{"compound": "GeTe", "space_group": "P63/mmc", "method": "optB86b-vdW", "remark": "doubtful: the gap is so narrow that the bands may be inverted", "direction-averaged hole mass mh (harmonic mean) [mₑ]": 0.068, "lab value": "GeTe (R3m): hole mass 0.3 m_e (2e+20 carriers per cm³, density-of-states)"}
{"compound": "triclinic Hf3ZrO8", "space_group": "P1, #1", "method": "mBJ", "remark": "doubtful: the differences between the cells may be largely numerical noise or rounding", "direction-averaged hole mass mh (harmonic mean) [mₑ]": 2.683}
{"compound": "cubic Rb2SnBr6", "method": "PBE", "remark": "doubtful", "direction-averaged hole mass mh (harmonic mean) [mₑ]": 1.325}
{"compound": "ScMg2Se3F", "space_group": "P-6m2", "method": "PBEsol", "direction-averaged hole mass mh (harmonic mean) [mₑ]": 0.497}
{"compound": "orthorhombic Zn4Te2SSe", "space_group": "Amm2, #38", "system": "at 2 GPa", "method": "TASK", "direction-averaged hole mass mh (harmonic mean) [mₑ]": 0.307}
{"compound": "orthorhombic SrCaO2", "space_group": "Pnma, #62", "method": "PBEsol", "remark": "doubtful", "direction-averaged hole mass mh (harmonic mean) [mₑ]": 1.280}
{"compound": "monoclinic Ga6AlInP8", "space_group": "Pm, #6", "system": "-1.6% uniaxial strain along [010]", "method": "PBE+D3(BJ)", "direction-averaged hole mass mh (harmonic mean) [mₑ]": 0.226}
{"compound": "orthorhombic Sc2TiFeO6", "space_group": "Amm2, #38", "method": "PBE", "remark": "doubtful", "direction-averaged hole mass mh (harmonic mean) [mₑ]": 3.871}
{"compound": "trigonal CdSiMoO6", "space_group": "P312, #149", "method": "LDA", "remark": "doubtful", "direction-averaged hole mass mh (harmonic mean) [mₑ]": 1.150}
{"compound": "tetragonal SnO2", "space_group": "P4_2/nmc, #137", "method": "r2SCAN+SOC", "direction-averaged hole mass mh (harmonic mean) [mₑ]": 1.078}
{"compound": "Al2SeS", "system": "freestanding sheet, +1.5% biaxial strain in its plane", "method": "revPBE", "remark": "doubtful", "direction-averaged hole mass mh (harmonic mean) [mₑ]": 2.523}
{"compound": "tetragonal Hf2ZrTiO8", "space_group": "I-4, #82", "system": "-1.2% biaxial strain in the (100) plane", "method": "PBEsol", "remark": "doubtful", "direction-averaged hole mass mh (harmonic mean) [mₑ]": 1.556}
{"compound": "cubic Li4ZnCd3As4", "space_group": "P-43m, #215", "system": "at 6 GPa", "method": "PBE", "direction-averaged hole mass mh (harmonic mean) [mₑ]": 0.095}
{"compound": "monoclinic ZnSiO3", "space_group": "Cm, #8", "method": "PBEsol", "remark": "doubtful", "direction-averaged hole mass mh (harmonic mean) [mₑ]": 1.375}
{"compound": "monoclinic W2Mo2Te5SSe2", "space_group": "Cm, #8", "method": "r2SCAN+rVV10", "direction-averaged hole mass mh (harmonic mean) [mₑ]": 1.315}
{"compound": "δ-Ga2O3", "method": "r2SCAN", "direction-averaged hole mass mh (harmonic mean) [mₑ]": 1.817}